Calculated properties

GGA-PBEsol gives rhombohedral Ga3BP4 (space group R3m) (+2% strain applied along the [0001] axis) a lowest zone-center optical phonon frequency (negative if imaginary) of 69.75 cm⁻¹. r²SCAN predicts that hexagonal VIrNi (space group P6_3/mmc) has a lowest zone-center optical phonon frequency (negative if imaginary) of 62.43 cm⁻¹. GGA-PBEsol predicts that tetragonal KAuC2 (space group P4_2/mmc) (+2.4% (001) biaxial strain, out-of-plane dimension fixed) has a lowest zone-center optical phonon frequency (negative if imaginary) of 20.45 cm⁻¹, a mean clamped-ion dielectric constant of 4.000, a mean long-wavelength refractive index of 2.000 and a ne − no of -0.322. GGA-PBEsol predicts that monoclinic Sr2ZrTiO6 (space group C2/m) (+1.6% (001) biaxial strain, out-of-plane dimension fixed) has a lowest zone-center optical phonon frequency (negative if imaginary) of 45.71 cm⁻¹, a mean clamped-ion dielectric constant of 5.388 and a mean long-wavelength refractive index of 2.321.